DFT results

Within r²SCAN+rVV10, PbNbO3 (Pm-3m) is found to have a volume of 13.3 Å³/atom. NiPt (P-6m2) was studied in PBEsol, where its volume equals 13.1 Å³/atom.